At the HSE level, AuMgBa2 [P4/mmm, no. 123] shows a density of states within about 0.2 eV of the Fermi level of 0.955 states/eV per atom.
According to r²SCAN, a neutral Ir vacancy (next to 3 Co, 8 Ir and 1 Ni) in Ir6CoNi [C2/m] (32-atom cell) has a density of states within about 0.4 eV of the Fermi level of 0.987 states/eV per atom, a spin polarisation near the Fermi level of -14.22 %, a net spin moment of the cell of 15.07 μB and a largest spin moment on one atom of 2.100 μB.